{"compound": "Ti₃Zn₂Ga", "space_group": "P4/mmm, no. 123", "system": "+0.75% biaxial strain in the (001) plane", "method": "HSE06 hybrid DFT", "remark": "without LO-TO splitting", "highest phonon wavenumber at q = 0 (without LO–TO splitting) [1/cm]": 251}